Computed values

We ran DFT-PBEsol on PtNiGeSi (space group Pm) and found that its E<sub>form</sub> is -0.5 eV per atom. When Pb<sub>6</sub>C<sub>5</sub>Ge (space group P31m, no. 157) is calculated with MACE-MPA-0 (machine-learned potential), the E<sub>form</sub> is 1.3 eV per atom. We ran DFT-PBE on LiMgAlF<sub>6</sub> (space group P-31c, no. 163) and found that its E<sub>form</sub> is -3.4 eV per atom. When a sheet of ZrSnSe4 is calculated with DFT (LDA), the E<sub>form</sub> is -0.7 eV per atom. When ordered Hf<sub>0.5</sub>Zr<sub>0.5</sub>Se<sub>2</sub> (space group P2<sub>1</sub>/m, no. 11) is calculated with DFT-PBEsol, the E<sub>form</sub> is -1.3 eV per atom. When BaSrNb2O6 (space group P4/mmm) is calculated with MS2 (remark: doubtful: it includes the strain energy of another functional's geometry), the E<sub>form</sub> is -2.9 eV per atom. We ran PET-MAD-S 1.6 (machine-learned potential) on NaSn<sub>2</sub>As<sub>2</sub> (space group R-3m, no. 166) and found that its E<sub>form</sub> is -0.3 eV per atom. When HfNb<sub>3</sub>N<sub>4</sub> (space group C2/m, no. 12) is calculated with DFT-r2SCAN, the E<sub>form</sub> is -1.5 eV per atom. We ran PBE+D3 on Hg<sub>7</sub>S<sub>5</sub>Se<sub>2</sub> (space group I-4m2, no. 119) and found that its E<sub>form</sub> is -0.3 eV per atom. When LaAgHf<sub>2</sub>O<sub>6</sub> (space group P4/mmm, no. 123) is calculated with DFT-PBE, the E<sub>form</sub> is -3.0 eV per atom. We ran DFT (LDA) on TaNb2N3 (space group Immm) and found that its E<sub>form</sub> is -1.4 eV per atom. We ran DFT (LDA) on Cd<sub>6</sub>S<sub>3</sub>Se<sub>2</sub>Te (space group Cm, no. 8) and found that its E<sub>form</sub> is -0.6 eV per atom.